First-principles data

At the r2SCAN+rVV10 level, SnIrS₃ (space group No. 11) shows a nearest neighbours (Ir–S) of 2.38 Å and a nearest neighbours (Sn–S) of 2.52 Å.

According to r2SCAN+U, In₃PuCl₆ (space group No. 14) has a nearest neighbours (Pu–Cl) of 2.73 Å and a nearest neighbours (In–Cl) of 3.04 Å.